Ga3Sc5 (C2/m) | r2SCAN+SOC | DOS near EF (about ±0.4 eV): 0.802 states/eV per atom
magnesium orthovanadate (Mg3V2O8) (Cmce), Hf_V, 1 out of 4 | DFT (PBEsol) | energy of substitution: 0.53 eV
(110)-oriented InPu surface (P4/mmm), slab thickness = 8.8 Å | DFT (PBEsol) | DOS near EF (about ±0.2 eV): 3.472 states/eV per atom | spin polarization around the Fermi energy: 81.95 % | maximum local spin moment: 5.237 μB
PbCs2Cl2At2 (I4/mmm), V_Cs[0], 35-atom simulation cell | r2SCAN+rVV10 (remark: doubtful) | M_tot per cell: 0.500 μB | maximum local spin moment: 0.084 μB